Computed values

At the PW91 level, ordered Cs₀.₅Rb₀.₅H (R3̄m) shows a calculated band gap Eg of 2.5 eV.